{"formula": "Mg5S3Te2", "sg": "Imm2", "xc": "r²SCAN", "mean electronic relative permittivity": 4.411, "long-wavelength refractive index (mean over directions)": 2.100}
{"formula": "monoclinic ordered SbSeI0.75Cl0.25", "sg": "Cm", "xc": "rVV10", "hole mass (harmonic mean over directions) [m_e]": 0.389, "shear modulus (Hill average) [GPa]": 11.28, "Young's modulus (Hill average) [GPa]": 29.37, "highest zone-centre vibration of the computed cell [cm⁻¹]": 197.7, "energy of mixing from SbSeCl and SbSeI in the R-3m structure [meV/atom]": 4.549, "Poisson's ratio (Hill average)": 0.302}
{"formula": "CsLiNiF6", "sg": "P312", "case": "on the lattice of CsLiPdF6", "xc": "PBEsol", "calculated band gap [eV]": 1.7}
{"formula": "tetragonal Ti5TaIr2", "sg": "P-4m2", "xc": "PBEsol", "bulk modulus [GPa]": 196}
{"formula": "rhombohedral BaPtAuIn", "sg": "R3m", "xc": "r2SCAN+SOC", "density of states within about 0.2 eV of the Fermi level [states/eV per atom]": 0.463, "mean Fermi velocity [10⁵ m/s]": 6.309}
{"formula": "Mo2RuCu", "sg": "Cmmm", "xc": "GAM", "formation energy [eV per atom]": 0.2}
{"formula": "orthorhombic HfGeO4 (hafnium germanate)", "sg": "Cmmm", "case": "(001) in-plane biaxial strain of +1%", "xc": "WC", "energy relative to the unstrained cell [meV/atom]": 2.638, "mean in-plane stress, positive in tension [GPa]": 3.708}
{"formula": "tetragonal Ti3NiRh2", "sg": "P4/mmm", "xc": "vdW-DF-cx", "density of states within about 0.2 eV of the Fermi level [states/eV per atom]": 1.287}
{"formula": "tetragonal ordered Cd0.5Zn0.5PbAs2", "sg": "I-4", "xc": "MS0", "remark": "doubtful: it includes the strain energy of another functional's geometry", "formation energy [eV per atom]": 0.0}
{"formula": "rhombohedral BaTiF6 (barium fluorotitanate)", "sg": "R-3m", "xc": "PET-MAD-S 1.6 (machine-learned potential)", "volume [Å³ per atom]": 14}
{"formula": "rhombohedral Nb2PdC", "sg": "R-3m", "xc": "HSE06", "volume [Å³ per atom]": 14}
{"formula": "orthorhombic Hg4BeSe2Te3", "sg": "Imm2", "xc": "r²SCAN", "volume [Å³ per atom]": 30}